First-principles data

Compound  Space group  System  Method  Substitution energy E$_{sub}$ [eV]
ordered PtS$_{0.5}$SeTe$_{0.5}$  Pm, #6  Bi$_{Te}$ center, 1 in 4  PBE+D3(BJ)  0.16